According to r2SCAN meta-GGA, trigonal Cs3AgCd2F9 [P-3m1] has a nearest-neighbour bond length d(Cd–F) of 2.23 angstrom, a nearest-neighbour bond length d(Ag–F) of 2.24 angstrom and a nearest-neighbour bond length d(Cs–F) of 3.13 angstrom.
At the r2SCAN meta-GGA level, Mg4Ag3Au2 [C2/m] shows a d_NN(Ag–Ag) of 2.78 angstrom, a nearest-neighbour bond length d(Mg–Au) of 2.79 angstrom and a nearest-neighbour bond length d(Mg–Ag) of 2.82 angstrom.
According to r2SCAN meta-GGA, CaLaRhPd [Amm2] has a nearest-neighbour bond length d(Rh–Pd) of 2.79 angstrom, a nearest-neighbour bond length d(La–Rh) of 2.95 angstrom and a nearest-neighbour bond length d(Ca–Pd) of 2.96 angstrom.
At the r2SCAN+rVV10 level, hexagonal Sr5As3 [P63/mcm] shows a nearest-neighbour bond length d(Sr–As) of 3.08 angstrom.
At the r2SCAN meta-GGA level, tetragonal Ti2Co2Ir2ZnGa [P-4m2] shows a nearest-neighbour bond length d(Ir–Ga) of 2.58 angstrom, a nearest-neighbour bond length d(Ti–Ir) of 2.58 angstrom, a nearest-neighbour bond length d(Co–Zn) of 2.59 angstrom and a nearest-neighbour bond length d(Ti–Co) of 2.59 angstrom.
According to r2SCAN+rVV10, rhombohedral NbTeSe [R3m] has a nearest-neighbour bond length d(Nb–Se) of 2.60 angstrom and a nearest-neighbour bond length d(Nb–Te) of 2.81 angstrom.
At the r2SCAN+rVV10 level, triclinic C8H10Br3NO8Pb [P-1] shows a nearest-neighbour bond length d(H–O) of 0.97 angstrom, a nearest-neighbour bond length d(N–H) of 1.01 angstrom, a nearest-neighbour bond length d(C–O) of 1.25 angstrom, a nearest-neighbour bond length d(N–C) of 1.35 angstrom, a d_NN(C–C) of 1.38 angstrom and a nearest-neighbour bond length d(C–Br) of 1.89 angstrom.
According to r2SCAN meta-GGA, hexagonal ZnSn [P63/mmc] has a d_NN(Zn–Zn) of 2.59 angstrom and a nearest-neighbour bond length d(Zn–Sn) of 2.86 angstrom.